First-principles data

Calculations on tungsten substituting for hafnium near the interface of amorphous HfO2 on amorphous InGaZn4O7 (0.6 Å into the amorphous HfO2 from interface 1, at a site bonded to 5 O) with TASK (remark: one site in one model; one charge is only metastable; the same calculation in HSE06 missed its lab check) yield a +2/+1 trap level above the valence band edge of amorphous InGaZn4O7 of 2.37 eV. Calculations on tin substituting for zinc near the interface of amorphous Al2O3 on amorphous InGaZn4O7 (0.3 Å into the amorphous Al2O3 from interface 2, at a site bonded to 3 O) with r²SCAN (remark: one site in one model; the same calculation in HSE06 missed its lab check) yield a +2/0 trap level above the valence band edge of amorphous InGaZn4O7 of 1.01 eV.